[WO(O₂)₂(OH)₂]²⁻(aq) + H₂O₂(aq) ⇌ [WO(O₂)₃]²⁻(aq) + 2 H₂O, ligand, in any protonation state: peroxide / PBE0-D3(BJ)/SMD//B3LYP-D4 with 12 explicit outer waters (remark: not checked against measurements, and ωB97M-V/SMD's mean absolute error on binding constants is 1.8 log units) / log10 of the equilibrium constant at 25 °C 5.7
ligand exchange [Zr(OH)₄(H₂O)₂] + C₂H₅NO₂ → [Zr(C₂H₄NO₂)(OH)₃(H₂O)] + 2 H₂O in water, ligand, in any protonation state: glycinate / r2SCAN-D4/SMD//B3LYP-D4 with no outer waters (remark: not checked against measurements, and ωB97M-V/SMD's mean absolute error on binding constants is 8.1 log units) / log10 of the equilibrium constant at 25 °C 5.8
solution-phase exchange [Sb(OH)₄]⁻ + HF ⇄ [SbF(OH)₃]⁻ + H₂O (solvent: water) / PBE0-D3(BJ)/SMD//B3LYP-D4 with 12 explicit outer waters (remark: not checked against measurements, and ωB97M-V/SMD's mean absolute error on binding constants is 1.8 log units) / log10 of the equilibrium constant at 25 °C 8.3
the aqueous equilibrium [RuO(OH)4] + H2O2 ⇌ [RuO(O2)(OH)2(H2O)] + H2O, ligand, in any protonation state: peroxide / ωB97M-V/SMD//B3LYP-D4 with no outer waters (remark: not checked against measurements, and ωB97M-V/SMD's mean absolute error on binding constants is 8.1 log units; a ligand is largely a radical, so the oxidation state is only formal) / log10 of the equilibrium constant at 25 °C 5.0 / standard Gibbs energy of reaction at 25 °C -28.7 kJ/mol
the aqueous equilibrium [As(OH)3] + C2H4O2 ⇌ [As(C2H3O2)(OH)2] + H2O, ligand, in any protonation state: acetate / r2SCAN-D4/SMD//B3LYP-D4 with no outer waters (remark: not checked against measurements, and ωB97M-V/SMD's mean absolute error on binding constants is 8.1 log units) / log10 of the equilibrium constant at 25 °C -3.1
the aqueous equilibrium [Zr(OH)4(H2O)2] + H2O2 ⇌ [Zr(O2)(OH)2(H2O)2] + 2 H2O, ligand, in any protonation state: peroxide / DLPNO-CCSD(T)/CBS//B3LYP-D4 plus ωB97M-V/SMD solvation with no outer waters (remark: not checked against measurements, and ωB97M-V/SMD's mean absolute error on binding constants is 8.1 log units) / log10 of the equilibrium constant at 25 °C 5.3
aqueous ligand substitution [WOF₃(OH)(H₂O)] + HF → [WOF₄(H₂O)] + H₂O / DLPNO-CCSD(T)/CBS//B3LYP-D4 plus ωB97M-V/SMD solvation with no outer waters (remark: not checked against measurements, and ωB97M-V/SMD's mean absolute error on binding constants is 8.1 log units) / log10 of the equilibrium constant at 25 °C 1.6
solution-phase exchange [Sb(HO₂)(OH)₅]⁻ + H₂O₂ ⇄ [Sb(HO₂)₂(OH)₄]⁻ + H₂O (solvent: water), ligand, in any protonation state: peroxide / ωB97M-V/SMD//B3LYP-D4 with 12 explicit outer waters plus a DLPNO-CCSD(T) correction found without them (remark: not checked against measurements, and ωB97M-V/SMD's mean absolute error on binding constants is 1.8 log units) / log10 of the equilibrium constant at 25 °C 0.2
aqueous equilibrium [AsO2(OH)2]⁻ + H3PO4 ⇌ [As(HPO4)(OH)4]⁻, ligand, in any protonation state: phosphate / ωB97M-V/SMD//B3LYP-D4 with 12 explicit outer waters plus a DLPNO-CCSD(T) correction found without them (remark: not checked against measurements, and ωB97M-V/SMD's mean absolute error on binding constants is 1.8 log units) / log10 of the equilibrium constant at 25 °C -8.4
reaction [Ge(OH)₆]²⁻ + H₂O₂ ⇌ [Ge(HO₂)(OH)₅]²⁻ + H₂O in aqueous solution, ligand, in any protonation state: peroxide / r2SCAN-D4/SMD//B3LYP-D4 with no outer waters (remark: not checked against measurements, and ωB97M-V/SMD's mean absolute error on binding constants is 8.1 log units) / log10 of the equilibrium constant at 25 °C 4.9
solution-phase exchange [TaF₄(OH)₂]⁻ + HF ⇄ [TaF₅(OH)]⁻ + H₂O (solvent: water) / PBE0-D3(BJ)/SMD//B3LYP-D4 with 12 explicit outer waters (remark: not checked against measurements, and ωB97M-V/SMD's mean absolute error on binding constants is 1.8 log units) / log10 of the equilibrium constant at 25 °C 3.5
the aqueous equilibrium [Sn(OH)4(H2O)2] + C5H8O2 ⇌ [Sn(C5H7O2)(OH)3(H2O)] + 2 H2O, ligand, in any protonation state: acetylacetonate / ωB97M-V/SMD//B3LYP-D4 with 12 explicit outer waters plus a DLPNO-CCSD(T) correction found without them (remark: not checked against measurements, and ωB97M-V/SMD's mean absolute error on binding constants is 1.8 log units) / log10 of the equilibrium constant at 25 °C 3.9
[Hf(SO₄)(OH)₂(H₂O)₃](aq) + HSO₄⁻(aq) + H⁺(aq) ⇌ [Hf(SO₄)₂(H₂O)₄](aq) + H₂O, ligand, in any protonation state: sulfate / ωB97M-V/SMD//B3LYP-D4 with no outer waters and a literature proton hydration energy (remark: not checked against measurements, and ωB97M-V/SMD's mean absolute error on binding constants is 8.1 log units) / log10 of the equilibrium constant at 25 °C 6.0 / standard Gibbs energy of reaction at 25 °C -34.3 kJ/mol
[TaO(OH)₃(H₂O)₂](aq) + H₂NSO₃⁻(aq) + H⁺(aq) ⇌ [Ta(H₂NSO₃)(OH)₄(H₂O)](aq) + H₂O, ligand, in any protonation state: sulfamate / ωB97M-V/SMD//B3LYP-D4 with 12 explicit outer waters plus a DLPNO-CCSD(T) correction found without them (remark: not checked against measurements, and ωB97M-V/SMD's mean absolute error on binding constants is 1.8 log units) / log10 of the equilibrium constant at 25 °C -2.9
solution-phase exchange [WO₃(OH)]⁻ + C₆H₈O₇ ⇄ [WO₂(C₆H₆O₇)(OH)]⁻ + H₂O (solvent: water), ligand, in any protonation state: citrate / PBE0-D3(BJ)/SMD//B3LYP-D4 with no outer waters (remark: not checked against measurements, and ωB97M-V/SMD's mean absolute error on binding constants is 8.1 log units) / log10 of the equilibrium constant at 25 °C 7.9
reaction [SiF₅(OH)]²⁻ + HF ⇌ [SiF₆]²⁻ + H₂O in aqueous solution / ωB97M-V/SMD//B3LYP-D4 with 12 explicit outer waters (remark: not checked against measurements, and ωB97M-V/SMD's mean absolute error on binding constants is 1.8 log units) / log10 of the equilibrium constant at 25 °C 4.7 / standard Gibbs energy of reaction at 25 °C -26.6 kJ/mol
the aqueous equilibrium [B(OH)4]⁻ + C2H4O2 ⇌ [B(C2H3O2)(OH)3]⁻ + H2O, ligand, in any protonation state: acetate / DLPNO-CCSD(T)/CBS//B3LYP-D4 plus ωB97M-V/SMD solvation with no outer waters (remark: not checked against measurements, and ωB97M-V/SMD's mean absolute error on binding constants is 8.1 log units) / log10 of the equilibrium constant at 25 °C 3.4
solution-phase exchange [CrO₃(OH)]⁻ + H₂O₂ ⇄ [CrO₂(O₂)(OH)]⁻ + H₂O (solvent: water), ligand, in any protonation state: peroxide / DLPNO-CCSD(T)/CBS//B3LYP-D4 plus ωB97M-V/SMD solvation with no outer waters (remark: not checked against measurements, and ωB97M-V/SMD's mean absolute error on binding constants is 8.1 log units; a large T1 diagnostic) / log10 of the equilibrium constant at 25 °C 2.9
the aqueous equilibrium [TeOF3(OH)2]⁻ + HF ⇌ [TeOF4(OH)]⁻ + H2O / DLPNO-CCSD(T)/CBS//B3LYP-D4 plus ωB97M-V/SMD solvation with no outer waters (remark: not checked against measurements, and ωB97M-V/SMD's mean absolute error on binding constants is 8.1 log units) / log10 of the equilibrium constant at 25 °C 3.2
solution-phase exchange [Sb(OH)₄]⁻ + C₂H₄O₂ ⇄ [Sb(C₂H₃O₂)(OH)₃]⁻ + H₂O (solvent: water), ligand, in any protonation state: acetate / LC-ωPBE-D3(BJ)/SMD//B3LYP-D4 with no outer waters (remark: not checked against measurements, and ωB97M-V/SMD's mean absolute error on binding constants is 8.1 log units) / log10 of the equilibrium constant at 25 °C 8.0
aqueous equilibrium [MoOF2(OH)2]⁻ + HF ⇌ [MoOF3(OH)(H2O)]⁻ / r2SCAN-D4/SMD//B3LYP-D4 with no outer waters (remark: not checked against measurements, and ωB97M-V/SMD's mean absolute error on binding constants is 8.1 log units) / log10 of the equilibrium constant at 25 °C 6.3
ligand exchange [Hf(C₂H₅NO₂)(OH)₄(H₂O)] + C₂H₅NO₂ → [Hf(C₂H₄NO₂)₂(OH)₂(H₂O)] + 2 H₂O in water, ligand, in any protonation state: glycinate / r2SCAN-D4/SMD//B3LYP-D4 with 12 explicit outer waters (remark: not checked against measurements, and ωB97M-V/SMD's mean absolute error on binding constants is 1.8 log units) / log10 of the equilibrium constant at 25 °C 1.7
aqueous equilibrium [MoOF5]⁻ + HF ⇌ [MoF6(OH)]⁻ / PBE0-D3(BJ)/SMD//B3LYP-D4 with no outer waters (remark: not checked against measurements, and ωB97M-V/SMD's mean absolute error on binding constants is 8.1 log units) / log10 of the equilibrium constant at 25 °C -19.5
aqueous ligand substitution [Zr(OH)₄(H₂O)₂] + H⁺ + Br⁻ → [ZrBr(OH)₃(H₂O)₂] + H₂O / DLPNO-CCSD(T)/CBS//B3LYP-D4 plus ωB97M-V/SMD solvation with no outer waters and a literature proton hydration energy (remark: not checked against measurements, and ωB97M-V/SMD's mean absolute error on binding constants is 8.1 log units) / log10 of the equilibrium constant at 25 °C 9.0